First-principles data

4H-silicon carbide, Ge interstitial migration, path: the lowest for long-range travel within one plane, charge +2
functional: DD-r²SCAN
remark: not checked against measurements
activation barrier for hopping: 2.14 eV

C54 TiSi2 in Fddd, Ta migration by the vacancy mechanism, path: the lowest for long-range travel, on Ti's site, paired with a vacancy of Ti
functional: DFT-r2SCAN
remark: not checked against measurements
activation barrier for hopping: 4.96 eV

fcc Ir in Fm-3m, V migration by the vacancy mechanism, path: the lowest for long-range travel, on Ir's site, paired with a vacancy of Ir
functional: RPBE
activation barrier for hopping: 2.38 eV

TaC in Fm-3m, Ru migration by the vacancy mechanism, on Ta's site, paired with a vacancy of Ta
functional: PBEsol on r²SCAN geometries
remark: not checked against measurements; activation energies built on it missed their lab check
migration barrier in all three dimensions: 4.95 eV
maximum saddle-point energy of the dopant-moving jumps, with the lowest dopant–vacancy pair as zero: 3.27 eV

Ti adatom on Al-terminated Cmmm Al2Ti(001), unreconstructed, most stable termination, a < b
functional: DFT-r2SCAN
remark: this method missed its lab check on pure metals' adatoms; its lowest form is Ti on Al's site plus Al adatom; uses lower magnetic states in which it wasn't relaxed; this ideal face wouldn't be stable in equilibrium
migration barrier parallel to [100]: 1.24 eV
diffusion activation energy Q = E$_{f}$ + E$_{m}$ along [100], stoichiometric crystal at 300 °C: 2.03 eV
E‡ for migration parallel to [100], relative to the unreconstructed defect configuration: 0.28 eV
E$_{m⊥}$, migration barrier perpendicular to the [100] direction: 1.86 eV
sum of formation and migration energies for diffusion across [100], stoichiometric composition at 300 °C: 2.64 eV
height of the saddle point above the unreconstructed defect for motion across [100]: 0.90 eV

diffusion of the Al vacancy in bulk NiAl
functional: DFT-PBEsol
remark: the same calculation in r2SCAN missed its lab check
barrier to migration: 1.91 eV

tungsten, F interstitial migration, path: the lowest for long-range travel
functional: RPBE
activation barrier for hopping: 0.33 eV

ruthenium aluminide in Pm$\bar{3}$m, W diffusion via vacancies, replacing aluminum, with an aluminum-site vacancy as its partner
functional: optB86b-vdW on r²SCAN geometries
remark: not checked against measurements; activation energies built on it missed their lab check
migration barrier in all three dimensions: 4.26 eV
maximum saddle-point energy of the dopant-moving jumps, with the lowest dopant–vacancy pair as zero: 4.26 eV

germanium, Ag interstitial migration, path: the lowest for long-range travel, charge +1
functional: DFT-r2SCAN
activation barrier for hopping: 0.24 eV

diffusion of the Co self-interstitial along the Σ5 (310)[001] symmetric tilt grain boundary in fluorite CoSi2
functional: DFT-PBEsol
remark: not checked against measurements
E$_{m}$ along [001]: 2.24 eV
E$_{m}$ along [1$\bar{3}$0]: 2.24 eV
lowest-direction migration energy relative to bulk: -0.35 eV
migration barrier in the easiest direction minus the bulk's, plus the segregation energy: -0.48 eV

diamond (carbon), Zn interstitial migration, path: the lowest for long-range travel, charge +2
functional: DFT-HSE06
activation barrier for hopping: 0.92 eV

AlZr$_{3}$ in Pm$\bar{3}$m, Zr interstitial
functional: DFT-r2SCAN
remark: this method missed its lab check on diffusion in compounds; its lowest form is Zr on Al's site plus Al interstitial
activation barrier for hopping: 0.70 eV
Q (formation plus migration), stoichiometric crystal at 300 °C: 4.93 eV
migration barrier relative to the lowest metastable state along the path: 0.64 eV

Al vacancy on Al-terminated L12 Al3Lu(110), non-reconstructed surface, lowest-γ termination
functional: DFT-r2SCAN
remark: this method missed its lab check on pure metals' adatoms; this ideal face wouldn't be stable in equilibrium
migration barrier parallel to [001]: 0.64 eV
diffusion activation energy Q = E$_{f}$ + E$_{m}$ along [001], stoichiometric crystal at 300 °C: 0.96 eV
migration barrier along [001] relative to the lowest metastable state on the path: 0.59 eV

Sc vacancy on Al-terminated L12 Al3Sc(210), non-reconstructed surface, lowest-γ termination
functional: DFT-r2SCAN
remark: this method missed its lab check on pure metals' adatoms; its lowest form is Al vacancy plus Sc vacancy plus Al adatom; a lower form of the defect may exist; this ideal face wouldn't be stable in equilibrium
migration barrier parallel to [001]: 2.63 eV
diffusion activation energy Q = E$_{f}$ + E$_{m}$ along [001], stoichiometric crystal at 300 °C: 3.25 eV
migration barrier along [001] relative to the lowest metastable state on the path: 1.81 eV

hcp Ru in P63/mmc, In migration by the vacancy mechanism, path: the lowest for long-range travel, on Ru's site, paired with a vacancy of Ru
functional: DFT-r2SCAN
activation barrier for hopping: 2.58 eV

diffusion of the interstitial C along the (211) twin boundary in θ-CuAl2
functional: DFT-PBEsol
remark: not checked against measurements
E$_{m}$ along [01$\bar{1}$]: 0.95 eV
E$_{m}$ (in-plane, ⊥ [01$\bar{1}$]): 0.95 eV
lowest-direction migration energy relative to bulk: 0.23 eV
migration barrier in the easiest direction minus the bulk's, plus the segregation energy: -0.08 eV

HfAl in Cmcm, Al on Hf's site paired with one Hf vacancy
functional: DFT-r2SCAN
remark: this method missed its lab check on diffusion in compounds; its lowest form is Al vacancy plus 2 × Al on Hf's site; a lower path may exist
a-axis diffusion barrier: 1.84 eV
sum of defect formation energy and migration barrier along a, stoichiometric crystal at 300 °C: 5.93 eV
a-direction migration barrier E$_{m}$ (reference: lowest metastable intermediate on the path): 1.79 eV
migration barrier along b: 2.19 eV
total diffusion barrier along the b axis including defect formation, at stoichiometry and 300 °C: 6.28 eV
energy of the saddle point for b-axis diffusion above the unreconstructed defect configuration: 2.14 eV

sinoite (disilicon dinitride oxide), Mg interstitial migration, path: the lowest for long-range travel along one line, charge +2
functional: DFT-HSE06
remark: not checked against measurements
activation barrier for hopping: 0.56 eV
migration volume ΔV$_{m}$ = ∂E$_{m}$/∂P: 9.7 Å^3
dE_m/dε for in-plane biaxial strain, (001) plane (ε > 0 in tension): -121 meV/%
strain derivative of the migration barrier for uniaxial stress along [100] (tensile strain positive): 36 meV/%

zincblende Si$_{0.5}$Ge$_{0.5}$, Au interstitial migration, an ordered alloy, path: the lowest for long-range travel, charge -1
functional: DFT-r2SCAN
remark: not checked against measurements
activation barrier for hopping: 0.66 eV

RuTi in Pm-3m, W migration by the vacancy mechanism, on Ti's site, paired with a vacancy of Ti
functional: RPBE on r²SCAN geometries
remark: not checked against measurements; activation energies built on it missed their lab check
migration barrier in all three dimensions: 3.49 eV
maximum saddle-point energy of the dopant-moving jumps, with the lowest dopant–vacancy pair as zero: 3.49 eV

Os in P63/mmc, W migration by the vacancy mechanism, on Os's site, paired with a vacancy of Os
functional: optB86b-vdW on r²SCAN geometries
remark: not checked against measurements
migration barrier within the (001) plane: 3.10 eV
upper limit on the migration energy for diffusion in all three dimensions: 3.22 eV
maximum saddle-point energy of the dopant-moving jumps, with the lowest dopant–vacancy pair as zero: 2.41 eV
impurity–vacancy binding energy (positive if attractive): 0.00 eV

rutile tin dioxide in P4$_{2}$/mnm, In interstitial migration, path: the lowest for long-range travel along one line, charge +3
functional: DFT-r2SCAN
remark: not checked against measurements
activation barrier for hopping: 0.38 eV

β-Ga2O3 in C2/m, Au migration by the interstitial mechanism, path: the lowest for long-range travel along one line, charge +1
functional: DFT-HSE06
remark: not checked against measurements
activation barrier for hopping: 0.69 eV
migration volume ΔV$_{m}$ = ∂E$_{m}$/∂P: 0.2 Å^3
dE_m/dε for in-plane biaxial strain, (001) plane (ε > 0 in tension): 12 meV/%
strain derivative of the migration barrier for uniaxial stress along [100] (tensile strain positive): -24 meV/%

titanium carbide in Fm$\bar{3}$m, Ag interstitial migration
functional: DFT-r2SCAN
remark: not checked against measurements
migration barrier in all three dimensions: 3.83 eV
highest saddle-point energy along the Ag diffusion path relative to bulk Ag: 11.67 eV
energy of the true interstitial relative to the lowest-energy configuration, in which it occupies a host site: 3.10 eV
interstitial migration energy E$_{m}$ along a path that never takes a substitutional site: 0.98 eV

diffusion of the O vacancy along the Σ5 (210)[001] symmetric tilt grain boundary in rock-salt MgO, charge 0
functional: DFT-r2SCAN
remark: not checked against measurements; not relaxed in its magnetic state
E$_{m}$ along [001]: 2.88 eV
E$_{m}$ along [1$\bar{2}$0]: 3.14 eV
lowest-direction migration energy relative to bulk: -1.80 eV
migration barrier in the easiest direction minus the bulk's, plus the segregation energy: -2.43 eV

Al surface vacancy on C15 Al$_{2}$Sc(111) (Al-terminated), non-reconstructed surface, lowest-γ termination
functional: DFT-PBEsol
remark: the same calculation in r2SCAN missed its lab check on pure metals' adatoms
saddle-point energy for migration relative to the initial site: 0.51 eV
E$_{a}$ of diffusion, formation energy included, stoichiometric crystal at 300 °C: 1.46 eV

molybdenum mononitride in Pnma, Ag interstitial migration, a > c > b
functional: optB86b-vdW on r²SCAN geometries
remark: not checked against measurements; the perfect host can distort, which makes this less sure
E$_{m}$ along [010]: 2.87 eV
migration barrier within the (001) plane: 3.48 eV
migration barrier in all three dimensions: 3.31 eV
highest saddle-point energy along the Ag diffusion path relative to bulk Ag: 12.25 eV
energy of the true interstitial relative to the lowest-energy configuration, in which it occupies a host site: 2.00 eV
interstitial migration energy E$_{m}$ along a path that never takes a substitutional site: 1.48 eV

Ta2N in P-31m, Ta migration by the vacancy mechanism, self-diffusion
functional: optB86b-vdW on r²SCAN geometries
remark: not checked against measurements; activation energies built on it missed their lab check
migration barrier within the (001) plane: 3.56 eV
upper limit on the migration energy for diffusion in all three dimensions: 4.22 eV

ordered Hf$_{0.5}$Zr$_{0.5}$O$_{2}$ in Pc, Ti interstitial migration, an ordered alloy, path: the lowest for long-range travel along one line, charge +2
functional: DFT-r2SCAN
remark: depends on the cell's size; a change of spin could lower the barrier; not checked against measurements
activation barrier for hopping: 2.93 eV

zirconium nitride in Fm$\bar{3}$m, Mo interstitial migration
functional: RPBE on r²SCAN geometries
remark: not checked against measurements
migration barrier in all three dimensions: 1.40 eV
highest saddle-point energy along the Mo diffusion path relative to bulk Mo: 10.69 eV

gallium phosphide, O interstitial migration, path: the lowest for long-range travel, charge 0
functional: DFT-HSE06
remark: not checked against measurements
activation barrier for hopping: 2.51 eV
migration volume ΔV$_{m}$ = ∂E$_{m}$/∂P: -1.0 Å^3
minimum ∂E$_{m}$/∂ε$_{biax}$ over orientations, (001) plane, tensile strain positive: -15 meV/%
strain derivative of the migration barrier for biaxial strain in the (001) plane (tensile positive), maximum over orientations: 50 meV/%
lower limit over orientations of the slope of hopping barrier versus tensile strain, uniaxial loading along [110]: -8 meV/%
max. dE_m/dε over orientations (uniaxial stress ∥ [110], tensile ε > 0): 42 meV/%

trinickel silicide in Pm$\bar{3}$m, nickel-on-silicon-site plus silicon monovacancy pair
functional: DFT-PBEsol
remark: the same calculation in r2SCAN missed its lab check on diffusion in compounds; uses lower magnetic states in which it wasn't relaxed
activation barrier for hopping: 1.90 eV
Q (formation plus migration), stoichiometric crystal at 300 °C: 5.37 eV
migration barrier relative to the lowest metastable state along the path: 1.81 eV